Calculated properties

ordered WSe0.5STe0.5 (Cm, no. 8), +1% uniaxial strain parallel to [001]
functional: r2SCAN+rVV10
maximum first-shell W–neighbour separation r_max: 2.715 angstrom
average transverse strain: -0.211 %